r²SCAN gives N substituting for C (site 6 of 6) in Ta2NbSi3C6 in P3m1 (1 in 24) a substitution energy of -1.21 eV.

HSE06 gives a neutral nitrogen interstitial in copper germanide in P63/mmc (24-atom cell, Cu-rich) (remark: doubtful: it includes the strain energy of another functional's geometry) a formation energy of 3.23 eV.